compound, space group, method, electronic part of the relative permittivity at the r²SCAN level, lab value
Sb4Te3Se3, P21/m, r2SCAN, 20.48, -
rhombohedral TmBiO₃, R3c, r2SCAN, 4.93, -
ZrSi2O6, C2/c, r2SCAN, 2.99, -
rhombohedral Rb₂TiTeO₆, R3, r2SCAN, 3.48, -
Ag3VO4, C2/c, r2SCAN, 5.90, -
rhombohedral ordered Mg₀.₅Hg₀.₅Te, R3m, r2SCAN, 8.52, -
Mg3Se2S, P-3m1, r2SCAN, 5.47, -
gamma-indium sesquiselenide, P6₁, r2SCAN, 6.55, In2Se3 (phase not stated): electronic permittivity = 9.53